crystal; space group; case; method; remark; carbon-13 contact hyperfine coupling [MHz]; dipolar part of the ¹³C hyperfine interaction, (A∥ − A_iso)/2 [MHz]; N↑ − N↓ in the atom's Voronoi cell [electrons]; N_s↑ − N_s↓ in the atom's PAW sphere [electrons]; atomic p spin population ρ_p (PAW sphere) [electrons]
4H-SiC; P63mc; S on C's site next to interstitial O, 4H polytype, charge +1, spin 1/2, on the quasi-cubic site of C, about C1 symmetry, nucleus: C with 4 Si at 1.87 to 1.89 Å, 2.75 Å from the atom with the most spin; HSE; this charge is never the stable one; 23.5; 4.45; 0.042; 0.004; 0.022